{"formula": "WVGeSi3", "sg": "Amm2", "case": "substitutional Fe impurity at the W site, 1 in every 6 substituted", "xc": "r2SCAN-L", "near-Fermi-level density of states (DOS, window half-width ≈ 0.4 eV) [states/eV per atom]": 0.339}